Computed values

## polar orthorhombic (Pca21) ZrO2 with Sr on 3.12% of the cation sites and W on 3.12% of the cation sites, stress-free, one quasi-random Zr30SrWO64 cell, uniform polarization reversal through the tetragonal structure
HSE06 on r2SCAN+rVV10 geometries results
remark: not checked against measurements
energy barrier for polarization reversal: 30.5 meV per formula unit

## Ni in Fm-3m, no. 225, freestanding NW (wire axis ∥ [100], D = 0.59 nm), 9 atoms/cell
RPBE on rescaled PBEsol geometries results
remark: not checked against measurements
energy ΔE above the bulk crystalline phase (T = 0 K): 1.027 eV/atom
effective surface energy γ_eff at 0 K (excess energy per nominal area): 2.21 J/m^2

## hydroxylated anatase TiO₂(001) surface (4.7 terminal OH/nm²), Cl atom (bonded to Zr) of intact adsorbed ZrCl4, surface coverage 0.78 nm⁻²
PBEsol ΔSCF on r2SCAN+rVV10 geometries results
remark: its lab check passed, but had no case like this; the real surface's full reconstruction is left out
binding energy Eb of the chlorine 2p3/2 level with respect to the vacuum level of the surface without adsorbates (calibrated to one measured line): 203.22 eV

## amorphous mixed oxide of indium, gallium and zinc in the atomic proportions 2:3:1, O atom (bonded to 1 In, 1 Ga and 1 Zn; 3.67 Å from the defect) at interstitial H (charge +1; as a hydroxyl; nearest metals Ga at 2.5 Å, In at 2.6 Å, In at 2.8 Å, In at 2.8 Å and In at 3.1 Å)
HSE06 on r2SCAN geometries results
remark: such values missed their lab check; a learned potential made the glass
¹⁷O quadrupole coupling constant (C_Q): 4.09 MHz

## Si(100)-(2×1), with one Cl on each dimer atom, C atom (in CH4Al; bonded to 3 H and Al) of reacted AlHMe2 (split into CH4AlCl (with Cl from the slab, on Cl) and CH3 (on Si)), coverage 0.85 per nm²
PBEsol ΔSCF on r2SCAN+rVV10 geometries results
remark: its lab check passed, but had no case like this; other products may be lower
binding energy Eb of the carbon 1s level with respect to the vacuum level of the surface without adsorbates (calibrated to one measured line): 288.48 eV

## YAG (Y₃Al₅O₁₂), Ni-on-Y substitution
DD-RSH-CAM results
remark: less sure for a partly filled d or f shell; the carriers may be the host's own; a charge may not be stable; the host's gap may be too wide; this method missed its lab check
trap level Et − Ev (2+/+): 1.51 eV
trap depth Ec − Et (2+/+): 6.57 eV

## hexagonal-phase La₂O₃(0001), bare, band of the C-H stretch of CH3 bonded to N (the 3rd highest in wavenumber of 3 such; one mode per cell) at the reacting site after the step SiMe3(NMe2) → SiMe3* + NMe2*, 1.2 nm² surface cell
r2SCAN+rVV10 results
remark: the product may have lower forms
d_avg of the bonds involved in the stretching mode: 1.124 Å
longitudinal interatomic force constant (Cartesian IFC) of the bond: 21.5 eV/Å²

## amorphous Ga-Zn mixed oxide with a molar Ga-to-Zn ratio of 1:2, O atom (bonded to 2 Ga and 1 Zn; to 2 Ga and 2 Zn without the defect; 2.46 Å from the defect) at an O vacancy (charge +2; the missing O was bonded to 2 Ga and 2 Zn; nearest metals Zn at 2.1 Å, Ga at 2.5 Å, Ga at 2.6 Å, Ga at 2.6 Å and Zn at 2.7 Å)
LAK on r2SCAN geometries results
remark: such values missed their lab check; a learned potential made the glass
¹⁷O quadrupole coupling constant (C_Q): 4.56 MHz

## surface reaction TaF₅(a) → TaF₄(a) + F(a) on the Al termination of Al₃Ta(110) in the presence of 17.2 preadsorbed Al atoms per nm², supercell area of 1.4 nm²
harmonic transition-state theory on RPBE//rev-vdW-DF2 results
remark: may be too fast, as any rise to the separated fragments isn't counted; the reactant is unbound in this method, so this means little
log10 k_fwd (s⁻¹) at 200 °C: 7.6
log10 k_fwd (s⁻¹) at 300 °C: 8.4
log10 k_fwd (s⁻¹) at 400 °C: 9.0

## atomic I adsorbed on Ru(0001) precovered with 1.3 cod per nm², 1.59 nm² cell, cod: 1,5-cyclooctadiene
r2SCAN+rVV10//rev-vdW-DF2 results
remark: the same calculation in rev-vdW-DF2 missed its lab check on clean surfaces
adsorption energy (negative values indicate binding): -3.84 eV

## amorphous In-Zn mixed oxide with a molar In-to-Zn ratio of 1:1, O atom (of those within 4 Å) whose 1s level changes most at an O vacancy (charge +2)
r2SCAN with half a core hole results
remark: such values missed their lab check; a learned potential made the glass; some sites aren't minima in HSE06; some sites include a lasting rearrangement of the glass
defect-induced shift of the O K-edge XAS onset for the same atom (highest of 32 sites): 0.55 eV
site-to-site variation in the shift of the oxygen K-edge onset (1σ, 32 sites): 0.41 eV
chemical shift of the O K-edge NEXAFS onset from the same atom's defect-free value, mean across the 9 sites with 2 In and 2 Zn in the first coordination shell: -0.22 eV
per-atom defect-induced shift of the O K-edge onset, averaged over the 4 O sites coordinated by 3 In: -0.12 eV
chemical shift of the O K-edge NEXAFS onset from the same atom's defect-free value, mean across the 8 sites with 3 In and 1 Zn in the first coordination shell: -0.17 eV
chemical shift of the O K-edge NEXAFS onset from the same atom's defect-free value, mean across the 6 sites with 1 In and 3 Zn in the first coordination shell: -0.01 eV

## polar orthorhombic (Pca21) Hf0.5Zr0.5O2 with Gd on 12.5% of the cation sites and compensating vacancies on 3.12% of the O sites, clamped to the polar phase's (001) plane at +2% biaxial strain, in its own lowest orientation, one quasi-random Hf14Zr14Gd4O62 cell
LDA results
remark: not checked against measurements
energy relative to the polar o-phase (Pca2_1) film: -15.5 meV per formula unit

## Si₂CN₄ in Aea2, no. 41, interstitial Ar atom
DD-RSH-CAM results
remark: the carriers may be the host's own; a lower state may be missing; this method missed its lab check
maximum stable charge state, q_max: 0.00 e

## metathesis reaction Rh(CH₂CHCH₂)(CO)₂ + SiCl(CH₃)₃ → RhCl(CO)₂ + Si(CH₂CHCH₂)(CH₃)₃ in the gas phase
PW6B95-D3(BJ)//ωB97X-D3(BJ) results
remark: not checked against measurements
ΔHTS (298 K, singlet, step 1 of 2, vs. separated reactants): 107.8 kJ mol⁻¹

## amorphous mixed oxide of indium, gallium and zinc in the atomic proportions 10:1:1, O atom (neighbours Zn at 2.12 Å (which has 4 O), In at 2.15 Å (5 O), In at 2.15 Å (6 O), In at 2.18 Å (5 O)), defect-free, melt-quenched sample 7
HSE06 ΔSCF on r2SCAN geometries results
remark: not checked against measurements; a learned potential made the glass
core-electron binding energy shift ΔCEBE of O 1s from the O mean in the defect-free film: 0.33 eV

## amorphous In-Ga-Zn oxide (In:Ga:Zn = 1:1:2), O vacancy with one H 4.3 Å away (charge 0; as H on metal; the missing O was bonded to 2 In and 2 Zn; the metals nearest to the vacant site are Zn at 1.9 Å, In at 2.1 Å, Zn at 2.2 Å, Zn at 2.6 Å and Zn at 3.2 Å)
HSE results
remark: not checked against measurements; a learned potential made the glass; it may ionize in a larger cell
E(q) − [E(q+1) + E(q−1)]/2 (positive means charge state q is never stable): 1.27 eV